Simulation summary

| Crystal | Symmetry | Functional | Result | measured |
|---|---|---|---|---|
| Mg$_3$SeTe$_2$ | P6$_3$mc | DFT-PBE | atomic volume 31.8 Å³/atom | - |
| lanthanum copper oxysulfide (LaCuOS) | P4/nmm | WC | calculated energy band gap 1.55 eV | band gap 3.1 eV (ZrCuSiAs type, direct) |